First-principles data

ordered Cd0.25Hg0.25Zn0.5Te0.5Se0.5 (space group P1, no. 1)
functional: PBEsol
electron effective mass: 0.04 m0

titanium zirconium carbide TiZr2C2 (space group Immm, no. 71)
functional: MS1
calculated bandgap energy: 0.00 eV